DFT results

Q: What does PBEsol on HSE06 geometries give for Tc on Ti's site in rutile TiO2 in P42/mnm (charge +2, spin 1/2, about C2 symmetry, nucleus: Ti with 6 O at 1.93 to 2.07 Å, 3.63 Å from the atom with the most spin, mean of 4 alike) (remark: not checked against measurements)?
A: The C_Q(⁴⁷Ti) is -19.9 MHz.